DFT results

Task: estimate the transition-state theory on r²SCAN+rVV10 result for a lone Cu adatom on the Au-alloyed W(110) surface, with Au in 25% of top-layer sites (remark: not checked against measurements; the added element's arrangement is assumed; the prefactor is assumed, and may be tenfold off).
Answer: surface exchange rate per path for the adatom at 25 °C 29000 s⁻¹, surface exchange rate per path for the adatom at 100 °C 1.1e+06 s⁻¹, surface exchange rate per path for the adatom at 250 °C 6.9e+07 s⁻¹ and surface exchange rate per path for the adatom at 400 °C 6.9e+08 s⁻¹

Task: estimate the transition-state theory on r²SCAN+rVV10 result for a lone Mo adatom on the Ir-alloyed Ta(110) surface, with Ir in 25% of top-layer sites (remark: not checked against measurements; the added element's arrangement is assumed; the prefactor is assumed, and may be tenfold off).
Answer: surface exchange rate per path for the adatom at 25 °C 7.4e-11 s⁻¹, surface exchange rate per path for the adatom at 100 °C 3.1e-06 s⁻¹, surface exchange rate per path for the adatom at 250 °C 0.56 s⁻¹ and surface exchange rate per path for the adatom at 400 °C 470 s⁻¹

Task: estimate the transition-state theory on RPBE with r²SCAN+rVV10's prefactor result for a single Ru atom adsorbed on Cu(100) at a biaxial strain of −1.5% (remark: not checked against measurements; the prefactor is assumed, and may be tenfold off).
Answer: surface exchange rate per path for the adatom at 25 °C 1.2 s⁻¹, surface exchange rate per path for the adatom at 100 °C 380 s⁻¹, surface exchange rate per path for the adatom at 250 °C 280000 s⁻¹ and surface exchange rate per path for the adatom at 400 °C 1.1e+07 s⁻¹

Q: What does transition-state theory on r²SCAN+rVV10 give for a single adsorbed Mo atom on Mo(110) surface-alloyed with Ge to 25% of the top layer (remark: not checked against measurements; the added element's arrangement is assumed; the prefactor is assumed, and may be tenfold off)?
A: The surface exchange rate per path for the adatom at 25 °C is 1100 s⁻¹, the surface exchange rate per path for the adatom at 100 °C is 80000 s⁻¹, the surface exchange rate per path for the adatom at 250 °C is 1e+07 s⁻¹ and the surface exchange rate per path for the adatom at 400 °C is 1.5e+08 s⁻¹.